Simulation summary

1. low-density a-InGaZnO$_{4}$ (ρ = 5.24 g/cm³), Ga atom (bonded to 4 O; 3.97 Å from the defect) at an O vacancy holding two H (charge +2; as one H on metal and a hydroxyl; the missing O was bonded to 2 In and 2 Zn; nearest metals In at 2.0 Å, In at 2.2 Å, Zn at 2.2 Å, Zn at 2.3 Å and Ga at 3.4 Å): LAK on r²SCAN geometries (remark: such values missed their lab check; a learned potential made the glass) ⁷¹Ga quadrupolar coupling constant C_Q 20.7 MHz